We ran r2SCAN on Mn₂PtN [Pmmn, no. 59] and found that its electrons per atom (filled shells, Mn 3d) is 5.4, its band centre from the Fermi level (filled shells, Mn 3d) is -3.38 eV, its electrons per atom (filled shells, Pt 5d) is 9.1, its band centre from the Fermi level (filled shells, Pt 5d) is -3.27 eV, its electrons per atom (filled shells, N 2p) is 4.4 and its band centre from the Fermi level (filled shells, N 2p) is -5.44 eV. When LiGaThCl6 [P-31c] is calculated with r²SCAN+rVV10, the electrons per atom (filled shells, Ga 4s) is 2.0, the band centre from the valence band top (filled shells, Ga 4s) is -2.44 eV, the electrons per atom (filled shells, Ga 4p) is 0.8, the electrons per atom (filled shells, Th 6d) is 2.0, the electrons per atom (filled shells, Th 5f) is 0.6 and the band centre from the valence band top (filled shells, Th 5f) is -2.24 eV. When CoCm2(SO4)2(TeO3)2 [P-1] is calculated with r²SCAN+U, the electrons per atom (filled shells, Te 5s) is 1.3, the band centre from the valence band top (filled shells, Te 5s) is -8.40 eV, the electrons per atom (filled shells, Te 5p) is 1.9, the band centre from the valence band top (filled shells, Te 5p) is -4.44 eV, the electrons per atom (filled shells, S 3p) is 1.2 and the band centre from the valence band top (filled shells, S 3p) is -7.11 eV. When ZrTiSn [P4/nmm, no. 129] is calculated with r2SCAN, the electrons per atom (filled shells, Zr 4d) is 3.1, the band centre from the Fermi level (filled shells, Zr 4d) is -1.63 eV, the electrons per atom (filled shells, Ti 3d) is 2.9, the band centre from the Fermi level (filled shells, Ti 3d) is -1.43 eV, the electrons per atom (filled shells, Sn 5s) is 1.3 and the band centre from the Fermi level (filled shells, Sn 5s) is -8.02 eV. We ran r2SCAN on Sc₅Pd₂Ga₅ [Immm, no. 71] and found that its electrons per atom (filled shells, Ga 4p) is 2.5 and its band centre from the Fermi level (filled shells, Ga 4p) is -2.55 eV. When Pu₂Cl₃F [C2/m, no. 12] is calculated with r²SCAN+U, the electrons per atom (filled shells, Pu 6d) is 1.1, the band centre from the Fermi level (filled shells, Pu 6d) is -5.46 eV, the electrons per atom (filled shells, Pu 5f) is 5.7, the band centre from the Fermi level (filled shells, Pu 5f) is -1.05 eV, the electrons per atom (filled shells, Cl 3p) is 5.3 and the band centre from the Fermi level (filled shells, Cl 3p) is -5.72 eV. We ran r²SCAN+U on Ca₂Fe₃O₈ [P-1, no. 2] and found that its electrons per atom (filled shells, Fe 3d) is 5.6, its band centre from the valence band top (filled shells, Fe 3d) is -5.48 eV, its electrons per atom (filled shells, O 2p) is 5.0 and its band centre from the valence band top (filled shells, O 2p) is -2.63 eV. When C16H13N3S [P-1] is calculated with r²SCAN+rVV10, the electrons per atom (filled shells, C 2p) is 2.7, the band centre from the valence band top (filled shells, C 2p) is -5.03 eV, the electrons per atom (filled shells, H 1s) is 0.6, the band centre from the valence band top (filled shells, H 1s) is -5.73 eV, the electrons per atom (filled shells, N 2p) is 3.7 and the band centre from the valence band top (filled shells, N 2p) is -4.27 eV. We ran r2SCAN on MgTaF₆ [C2/m, no. 12] and found that its electrons per atom (filled shells, Ta 5d) is 2.4, its band centre from the valence band top (filled shells, Ta 5d) is -6.15 eV, its electrons per atom (filled shells, F 2p) is 5.6 and its band centre from the valence band top (filled shells, F 2p) is -7.52 eV. We ran r²SCAN+rVV10 on Sn₂SiS₄ [Cm, no. 8] and found that its electrons per atom (filled shells, Sn 5s) is 1.9, its band centre from the valence band top (filled shells, Sn 5s) is -5.67 eV, its electrons per atom (filled shells, Sn 5p) is 1.6, its electrons per atom (filled shells, Si 3p) is 2.2, its electrons per atom (filled shells, S 3p) is 4.6 and its band centre from the valence band top (filled shells, S 3p) is -3.12 eV. When Rb₂GaPuBr₆ [P2₁/c, no. 14] is calculated with r²SCAN+U, the electrons per atom (filled shells, Rb 4p) is 6.0, the band centre from the valence band top (filled shells, Rb 4p) is -10.15 eV, the electrons per atom (filled shells, Ga 4s) is 1.9, the band centre from the valence band top (filled shells, Ga 4s) is -3.04 eV, the electrons per atom (filled shells, Ga 4p) is 0.9 and the electrons per atom (filled shells, Pu 6d) is 1.9. We ran r2SCAN on Ta₆NiRh [Pm-3, no. 200] and found that its electrons per atom (filled shells, Ta 5d) is 4.0, its band centre from the Fermi level (filled shells, Ta 5d) is -2.41 eV, its electrons per atom (filled shells, Ni 3d) is 8.7, its band centre from the Fermi level (filled shells, Ni 3d) is -2.28 eV, its electrons per atom (filled shells, Rh 4d) is 8.1 and its band centre from the Fermi level (filled shells, Rh 4d) is -3.47 eV.